Computed values

| Formula | Symmetry | Theory | Remark | Result |
|---|---|---|---|---|
| TeOF2 | P2_1 | r2SCAN | - | mean net atomic charge of Te from Bader analysis 2.65 e; mean net atomic charge of O from Bader analysis -1.18 e; mean net atomic charge of F from Bader analysis -0.74 e |
| C16H34Cu2N8O2PtS4 | P-1 | r²SCAN+rVV10 | - | average Bader volume per N atom 14.2 Å^3; average Bader volume per H atom 6.1 Å^3; average Bader volume per Cu atom 10.9 Å^3; average Bader volume per Pt atom 22.1 Å^3; average Bader volume per C atom 8.9 Å^3; average Bader volume per O atom 15.2 Å^3 |
| Zr2Sb2S7 | Imm2 | r²SCAN+rVV10 | - | Zr 4d orbital occupancy per atom 2.7; Sb 5s orbital occupancy per atom 1.8; VBM-referenced center of mass of the occupied Sb 5s partial DOS -8.23 eV; Sb 5p orbital occupancy per atom 2.4; S 3p orbital occupancy per atom 4.6; VBM-referenced center of mass of the occupied S 3p partial DOS -2.44 eV |
| TlPrMo2O8 | P4/nnc | r²SCAN shifted to the HSE06 gap | 4f levels left out | photon energy at which the direct absorption coefficient reaches 1 μm⁻¹ 4.71 eV; theoretical onset energy in excess of the band gap E_g 0.08 eV; photon energy at which the direct absorption coefficient reaches 10 μm⁻¹ 5.01 eV; linear absorption coefficient (direct transitions, 589 nm) 0.00 per μm; theoretical maximum power conversion efficiency of a 0.5 μm thick solar cell from direct absorption 0.0 % |
| RbCr2SnO8 | C2/m | r²SCAN+U | - | total magnetic moment per atom 0.08 μB per atom |
| ordered Sr0.5Ca0.5Zn5 | Pmmm | r2SCAN | - | shear modulus G 41.6 GPa; E 104 GPa; negative ratio of transverse to axial strain 0.25; ρ_calc 6.14 g/cm³; bulk modulus (K) 67.9 GPa; A_U 0.31 |
| K3Cu3Th2S7 | Cmcm | r2SCAN | - | mean net atomic charge of K from Bader analysis 0.83 e; mean net atomic charge of Cu from Bader analysis 0.44 e; mean net atomic charge of Th from Bader analysis 2.31 e; mean net atomic charge of S from Bader analysis -1.20 e |
| FeRh3 | P6_3/mmc | r2SCAN | - | maximum spin moment within an atomic sphere 3.36 μB |
| NbCuAl | I4mm | r2SCAN | - | interband ε_2 at 0.5 eV 20; interband ε_2 at 0.75 eV 29; interband ε_2 at 1 eV 37; interband ε_2 at 1.25 eV 35; interband ε_2 at 1.5 eV 29; interband ε_2 at 2 eV 19 |
| NaLiTeCl6 | P-31c | r²SCAN shifted to the HSE06 gap with spin–orbit coupling | - | refractive index extrapolated to infinite wavelength 2.05; clamped-ion dielectric permittivity ε(∞) 4.21; index of refraction n for 589 nm light 2.17; birefringence in the long-wavelength limit 0.032; birefringence Δn at 589 nm 0.037; Abbe's number 11 |
| SrLa(AsO4)2 | I-4 | r2SCAN | - | ρ_calc 5.13 g/cm³ |
| CaAgScS3 | P2_1/m | r2SCAN | - | electron effective mass m* 0.60 mₑ |